First-principles data

With r2SCAN+D3(BJ)-ATM, we obtain for orthorhombic HfRuSi(100) surface in Pnma (t_film = 15.9 Å) an E_surf of 3.04 J/m^2.